{"compound": "InMe3 adsorbed on fluorinated monoclinic HfO2(001), with 7.6 bridging F per nm²", "system": "not dissociated, surface concentration 0.95E14 cm-2", "method": "r²SCAN+rVV10", "remark": "one of several forms of this termination; the surface is metastable, as it has a lower form", "shortest bond from adsorbate C to surface Hf [Å]": 2.46, "shortest bond from adsorbate In to surface O [Å]": 2.22, "largest change in In-C bond length on adsorption [Å]": 0.213, "largest change in C-H bond length on adsorption [Å]": 0.010}